First-principles data

When β-Si3N4(10-10) with 4.5 NH2 per nm² and 4.5 NH per nm², after exchanging 1.5 NH2 per nm² for Br (1.32 nm² cell) is calculated with rev-vdW-DF2//r²SCAN+rVV10, the shift of the vacuum level from the unmodified surface (against the potential deep in the slab) is 0.64 eV.
When Ge(110), with one H on each top Ge atom, after replacing 2.2 H per nm² by Br (1.36 nm² cell) is calculated with r²SCAN+rVV10 (remark: this method missed its lab check on level shifts), the shift of the vacuum level from the unmodified surface (against the potential deep in the slab) is 0.65 eV.
We ran rev-vdW-DF2//r²SCAN+rVV10 on SrTiO3(001) (tetragonal, TiO2-terminated), bare before adsorption of 0.8 HF per nm² (1.21 nm² cell) and found that its shift of the vacuum level from the unmodified surface (against the potential deep in the slab) is 0.37 eV.
We ran rev-vdW-DF2//r²SCAN+rVV10 on 4H-SiC(000-1):H (one H per top C atom) following adsorption of 2.0 HCl per square nanometre (0.98 nm² cell) (remark: a rebuilt layer, which a real surface needn't reach; on the hexagonally stacked one of this polytype's two terraces; r2SCAN+rVV10 missed its lab check on level shifts) and found that its shift of the vacuum level from the unmodified surface (against the potential deep in the slab) is 1.27 eV.
We ran rev-vdW-DF2//r²SCAN+rVV10 on GaN(10-10) with NH2 singly capping each uppermost Ga and H singly capping each uppermost N, at an adsorbed HCl loading of 2.0 per nm² (0.99 nm² cell) and found that its shift of the vacuum level from the unmodified surface (against the potential deep in the slab) is 0.98 eV.